DFT results

Within DFT-r2SCAN, Er2OsAl3 [P63/mmc] is found to have a volume of 18.6 Å^3/atom.

Within r²SCAN+rVV10, Im-3m Ta(100) on Fm-3m SrO(100) is found to have a shortest distance across the interface of 2.19 Å and an interface dipole Δ of 3.52 eV.

Within r²SCAN+rVV10, Ni(110) [Fm-3m] on a B(11-20) [R-3m] substrate, lattice match 3 (remark: this method failed a lab check: work of separation) is found to have an interfacial work of separation of 3.69 J m-2.

P42/mnm TaO2(110) on Immm K2PtS2(011) was studied in r²SCAN+rVV10 with HSE06 band edges (remark: this method failed a lab check: a barrier's change between two metals on one substrate), where its Schottky barrier to the conduction band equals 0.523 eV and its Schottky barrier to the valence band equals 1.88 eV.

Within r²SCAN+rVV10, TaTe4(100) [P4/mcc] on a SrCN2(01-12) [R-3m] substrate (remark: this method failed a lab check: work of separation) is found to have an interfacial work of separation of 0.324 J m-2.

WC(11-20) [P-6m2] on a TiGe2(001) [Fddd] substrate was studied in r²SCAN+rVV10, where its interfacial work of separation equals 3.94 J m-2, its shortest distance across the interface equals 2.12 Å and its Φ(film) − Φ(substrate) equals 0.509 eV.

Within r²SCAN+rVV10, Mo2N(100) [I41/amd] on a ZnS(110) [F-43m] substrate is found to have a shortest distance across the interface of 2.35 Å and an interface dipole Δ of -0.530 eV.

Pm-3m CoAl(110) on P4/nmm ThOTe(001) was studied in r²SCAN+rVV10, where its shortest distance across the interface equals 2.45 Å and its interface dipole Δ equals 0.347 eV.

Within r²SCAN+rVV10, CaSe(100) [Fm-3m] on a CdSe(110) [F-43m] substrate is found to have an interfacial work of separation of 0.603 J m-2, a shortest distance across the interface of 2.82 Å and an interface dipole Δ of -1.43 eV.

GaP(110) [F-43m]/NdSe2(100) [P21/c] was studied in r²SCAN+rVV10 with HSE06 band edges (remark: 4f levels left out), where its VBO (film relative to the substrate) equals -0.909 eV and its CBO (film relative to the substrate) equals 0.859 eV.

Within r²SCAN+rVV10 with HSE06 band edges, LaOF(001) [P4/nmm]/SrTiO3(110) [Pm-3m], lattice match 4 is found to have a VBO (film relative to the substrate) of -0.265 eV and a CBO (film relative to the substrate) of 2.79 eV.

Within r²SCAN+rVV10 with HSE06 band edges, the NbN(10-10) [P-6m2]/Cu2SiS3(010) [Cc] interface (remark: this method failed a lab check: a barrier's change between two metals on one substrate) is found to have a Schottky barrier to the conduction band of 1.66 eV and a Schottky barrier to the valence band of 0.845 eV.

Within r²SCAN with hybrid band edges, an Al0.5La0.5O0.91N0.39/4H-SiC gate stack (remark: a learned potential made the glass) is found to have a VBO (semiconductor relative to the insulator) of 0.655 eV.

Within r²SCAN+rVV10, TiN(001) on N-ended TaN(10−12) (tungsten carbide structure) is found to have an interfacial work of separation of 1.51 J m-2, a work of adhesion (capped at twice the metal surface energy) of 1.51 J m-2, a contact angle (CA) of 98.7 ° and a separation between the metal and substrate slabs of 1.94 Å.

Within r²SCAN+rVV10, Ag(111) [Fm-3m] on a Ti2O(0001) [P-3m1] substrate is found to have an interfacial work of separation of 3.42 J m-2, a shortest distance across the interface of 2.85 Å and a Φ(film) − Φ(substrate) of -0.272 eV.

the SrZrO3–LaScO3 heterointerface, (001) orientation, at the in-plane lattice constant of KNbO3 was studied in a dielectric-dependent hybrid+SOC, where its VBO (first layer relative to the second layer) equals -0.562 eV, its theoretical energy gap of the first layer equals 5.90 eV and its theoretical energy gap of the second layer equals 6.20 eV.

Within r²SCAN+rVV10 with HSE06 band edges, F-43m BN(100) on Fm-3m SrO(100) is found to have a VBO (film relative to the substrate) of 2.99 eV and a CBO (film relative to the substrate) of 4.00 eV.

Within r²SCAN+rVV10, P63/mmc Mo2GaC(0001) on Fd-3m Si(111), fit 3 is found to have a shortest distance across the interface of 2.44 Å and an interface dipole Δ of 0.472 eV.

SnSe(100) [Pnma]/SnO2(101) [P42/mnm], lattice match 3 was studied in r²SCAN+rVV10 with HSE06 band edges, where its VBO (film relative to the substrate) equals 2.54 eV and its CBO (film relative to the substrate) equals 0.672 eV.

LaSb(100) [Fm-3m] on a BaS(100) [Fm-3m] substrate, lattice match 2 was studied in r²SCAN+rVV10 (remark: this method failed a lab check: work of separation), where its interfacial work of separation equals 0.424 J m-2.

Within r²SCAN+rVV10, P-3m1 BaMg2P2(0001) on P63mc CdS(11-20), fit 2 is found to have an interfacial work of separation of 0.808 J m-2, a shortest distance across the interface of 2.44 Å and an interface dipole Δ of -1.54 eV.

K2S3(100) [Cmc21]/InP(110) [F-43m] was studied in r²SCAN+rVV10 with HSE06 band edges, where its VBO (film relative to the substrate) equals -0.322 eV and its CBO (film relative to the substrate) equals 0.664 eV.

Within r²SCAN+rVV10 with HSE06 band edges, F-43m CdTe(110) on P-31m CdAs2O6(10-10), fit 3 is found to have a VBO (film relative to the substrate) of 3.66 eV and a CBO (film relative to the substrate) of 0.731 eV.

Within r²SCAN+rVV10 with HSE06 band edges, Pm-3m HfRu(110) on I41/amd YVO4(100) (remark: this method failed a lab check: a barrier's change between two metals on one substrate) is found to have a Schottky barrier to the conduction band of 0.350 eV and a Schottky barrier to the valence band of 4.10 eV.